Simulation summary

With r2SCAN+rVV10 with HSE06 band edges, we obtain for orthorhombic ZrSi(010) deposited on tetragonal Na3PaF8(001) (remark: this method failed a lab check: a barrier's change between two metals on one substrate) an electron barrier of 2.57 eV and a hole barrier of 3.74 eV.

With r2SCAN with HSE06 band edges, we obtain for Si(100) covered by LuSi, with segregated Sb (remark: this method failed its lab check) an electron barrier of 0.24 eV and a hole barrier of 0.88 eV.

Calculations on 3C-SiC(110) covered by YIr with r2SCAN with HSE06 band edges (remark: this method failed its lab check) yield an electron barrier of 0.72 eV and a hole barrier of 1.50 eV.

With r2SCAN with HSE06 band edges, we obtain for Ge(111) covered by YGa2 (remark: this method failed its lab check) an electron barrier of 0.37 eV and a hole barrier of 0.28 eV.

Calculations on C54-TiSi2(311) contact on Si(111) with Sc_Ti at the interface (at a coverage of 1.3 × 10¹⁴ atoms cm⁻²) with r2SCAN meta-GGA (remark: an idealized interface; this method failed its lab check) yield an electron barrier of 0.23 eV and a hole barrier of 0.55 eV.

With r2SCAN+rVV10 with HSE06 band edges, we obtain for P63/mmc Zr3Al3C5(0001) on P4/nmm PrOI(001) (remark: this method failed a lab check: a barrier's change between two metals on one substrate; 4f levels left out) an electron barrier of 0.71 eV and a hole barrier of 3.61 eV.

With r2SCAN with HSE06 band edges, we obtain for Ge(111) covered by AuIn2 (remark: this method failed its lab check) an electron barrier of 0.71 eV and a hole barrier of -0.06 eV.

With r2SCAN+rVV10 with HSE06 band edges, we obtain for fcc Pd(110) deposited on pyrochlore La2Zr2O7(110) (remark: this method failed a lab check: a barrier's change between two metals on one substrate) an electron barrier of 2.50 eV and a hole barrier of 3.04 eV.

With r2SCAN with HSE06 band edges, we obtain for CdSe(0001) covered by PtGa2 (remark: this method failed a lab check: a barrier's change between two contacts on one III–V crystal; this method failed a lab check: a barrier's change between two nitrides or other such compounds on Si or Ge) an electron barrier of -0.01 eV and a hole barrier of 1.43 eV.

Calculations on In2AsP(110) covered by Cr3Si with r2SCAN with HSE06 band edges (remark: this method failed a lab check: a barrier's change between two contacts on one III–V crystal; this method failed a lab check: a barrier's change between two nitrides or other such compounds on Si or Ge) yield an electron barrier of -0.36 eV and a hole barrier of 1.11 eV.

Calculations on TiSi(111)/Si(001) junction with Nb replacing Ti at the interface (at a coverage of 1.12 × 10¹⁴ atoms cm⁻²) with r2SCAN meta-GGA (remark: an idealized interface; this method failed its lab check) yield an electron barrier of 0.36 eV and a hole barrier of 0.42 eV.

Calculations on antifluorite Rh2P(111) deposited on hexagonal CaIn2P2(0001) with r2SCAN+rVV10 with HSE06 band edges (remark: this method failed a lab check: a barrier's change between two metals on one substrate) yield an electron barrier of 0.79 eV and a hole barrier of 0.35 eV.